DFT results

r2SCAN+rVV10 run on (01-12) surface of α-AlF3 at its pentacoordinate site, reaction Al* + 3 F* + 3 H2O(g) → Al vacancy + Al(OH)3(g) + 3 HF(g) at a top Al atom (originally bonded to 5 F), 1.92 nm^2 surface supercell (remark: this method missed its lab check on which materials etch) finished: overall reaction energy per atom removed = 7.14 eV
rev-vdW-DF2//r2SCAN+rVV10 run on bulk SnF4 [I4/mmm], etch reaction SnF4(s) + DME(g) → SnF4(DME)(g) (DME = 1,2-dimethoxyethane) (remark: only r2SCAN+rVV10 has a lab check's verdict) finished: overall reaction energy per atom removed = 0.11 eV